thermal ALD of Rh on Rh(211) from Rh(hfac)(CO)2, then HCOOH (doses: 10 Pa for 2 s then 100 Pa for 10 s, with 5 s purges, hfac: hexafluoroacetylacetonate) was studied in a mean-field microkinetic model on rev-vdW-DF2 (worse than guessing on published processes) (remark: this model missed its lab check; every site acts as a step edge in the model; the precursor already loosens a ligand as it lands; the model has no sink for the precursor's carbon, so any that stays limits growth; no growth of Rh, with solid C favoured; that may be false, as this functional puts deposition too far uphill), where its net areal density of Rh atoms added per cycle at 100 °C equals 0.021 atoms/nm² and its net areal density of Rh atoms added per cycle at 200 °C equals 0.016 atoms/nm².